Calculated properties

When an O atom (bonded to C; accepting an H bond from O) of intact adsorbed CoCp(CO)2 on hydroxylated monoclinic ZrO₂(1̄11) surface (4.5 bridging OH/nm²) (at a coverage of 0.75/nm²) is calculated with r²SCAN ΔSCF on r²SCAN+rVV10 geometries (remark: its lab check passed, but had no case like this), the core-level O 1s binding energy (from the vacuum level of the adsorbate-free surface, calibrated to one measured line) is 538.63 eV, the core-level O 1s binding-energy shift (relative to the substrate's own line) is 3.97 eV, the initial-state part of the O 1s shift (relative to the substrate's own line) is 3.10 eV and the final-state (screening) part of the O 1s shift (relative to the substrate's own line) is 0.87 eV.
We ran RPBE on a lone Cu ad-atom on Ag(100) (remark: the same calculation in r2SCAN+rVV10 missed its lab check on metal adatoms) and found that its adsorption energy from the free atom (negative if bound) is -2.191 eV.